hexagonal WC was studied in DFT-PBE, where its G equals 281 GPa and its elastic modulus (E) equals 679 GPa. As measured, it has a shear modulus of 280 GPa and a Young's modulus of 696 GPa (simple hexagonal).